Calculated properties

[rev-vdW-DF2] intermetallic AgIr₂Cu (#123): ΔHf = 0.42 eV/atom
[HSE06] intermetallic Ni₂Cu₂Al (#139), +1% biaxial strain in the (001) plane (remark: doubtful: it relaxed to a cell whose proportions differ from the given one's by over 8%): calculated electronic band gap = 0.00 eV
[MACE-MPA-0 (machine-learned potential)] Sc6CoNi3Zn2 (I4mm), +0.8% biaxial strain in the (001) plane: mean atomic volume = 16.9 Å^3/atom
[AM05] Hg3In3As2PSe3 (Cm), +4.5% biaxial strain in the (010) plane: mean atomic volume = 30.2 Å^3/atom
[r2SCAN] strontium copper germanide SrCu₂Ge₂ (#139): phonon resistivity ρph perpendicular to c at room temperature = 13.81 uOhm cm, c-axis resistivity due to electron-phonon scattering at room temperature = 8.001 uOhm cm, electron-phonon coupling constant λ = 0.327, electron mean free path at room temperature = 12.03 nm
[PBEsol] W₂VSi₂Ge (#65): mean atomic volume = 14.1 Å^3/atom
[AM05] Zn₄SnSiO₈ (#82) (remark: doubtful): hole effective mass (harmonic mean over directions) = 3.077 m_e
[r2SCAN] yttrium palladium cadmium germanide YPdCdGe₂ (#22): mean atomic volume = 19.4 Å^3/atom
[r2SCAN] Ba₂SbAs₃Bi₂ (#1): D_calc = 6.448 g cm⁻³, average distance from each atom to its closest neighbor = 2.780 angstrom, a-axis lattice constant = 5.259 angstrom, lattice constant b = 7.635 angstrom, c = 7.853 angstrom, average distance d_avg from As to the 2 nearest atoms = 2.624 angstrom
[r2SCAN] Ti₂Ge₅C₇ (#160): ΔHf = 0.17 eV/atom
[HSE06] intermetallic ZrPtAl (#194): mean atomic volume = 17.1 Å^3/atom
[HSE06] intermetallic SrLaAg₂Bi₂ (#164) (remark: without LO-TO splitting): highest Γ-point phonon frequency = 139 cm-1
[r2SCAN] InBAl₃Sb₅ (#44) (remark: without LO-TO splitting): highest Γ-point phonon frequency = 483 cm-1
[PBEsol] Zn2Sn2S3Se (Cm): incompressibility = 23 GPa
[r2SCAN+D3(BJ)] CdSiP₂ chalcopyrite, +1% uniaxial strain along [100]: strain energy per atom = 0.544 meV/atom, uniaxial stress (+ tensile, − compressive) = 0.839 GPa
[PBEsol] intermetallic Ba₂Au₃Ga (#25): D_calc = 9.595 g cm⁻³, average distance from each atom to its closest neighbor = 2.879 angstrom, a-axis lattice constant = 4.291 angstrom, lattice constant b = 4.661 angstrom, c = 8.093 angstrom, average Ga-site bond length (3 nearest neighbors) = 2.583 angstrom
[r2SCAN+D3(BJ)] AsSCl (#156): hole effective mass (harmonic mean over directions) = 0.959 m_e
[PET-MAD-S 1.6 (machine-learned potential)] GaAl3As2Sb2 (P3m1): lowest optical phonon frequency at Γ (imaginary shown as negative) = 45.89 cm-1
[HSE06] BSi₂As (#122), -0.75% biaxial strain in the (001) plane: calculated electronic band gap = 0.61 eV
[PET-MAD-S 1.6 (machine-learned potential)] ZnCd₃SeTe₃ (#25): ΔHf = -0.62 eV/atom
[Stillinger-Weber (force field)] Zn₅S₃SeTe (#160), +1.5% biaxial strain in the (10-10) plane: strain energy per atom = 4.442 meV/atom, average in-plane normal stress (+ tensile, − compressive) = 2.047 GPa
[HISS] intermetallic CoPt₄Ni (#123) (remark: doubtful: the run may have ended in a false, metastable or unconverged electronic or spin state): lowest optical phonon frequency at Γ (imaginary shown as negative) = -138.4 cm-1
[HSE06] intermetallic Pt₂AuCu (#99): average DOS within approximately ±0.2 eV of the Fermi level = 0.425 states/eV per atom, mean Fermi speed = 7.928 10⁵ m/s
[PET-MAD-S 1.6 (machine-learned potential)] intermetallic SrMgAg₂In₂ (#164): mean atomic volume = 24.6 Å^3/atom